crystal & case & method & remark & shortest Zr-Al distance from the solute [Å] & shortest Zr-Cu distance from the solute [Å] & Voronoi volume of the Zr solute [Å³] \\
\hline
Zr substituting for Cu at the coincidence interface of Al-terminated θ-CuAl2(001) with two sheets of graphene & most stable site, one solute atom per 1.08 nm², matched at 3:20 surface cells, rotated by 15°, graphene strained by 3.5% and -0.4% & r2SCAN+rVV10 & an idealized interface, with no sites tried inside the graphene; a lower, rearranged form isn't counted & 2.76 & 2.89 & 19.7 \\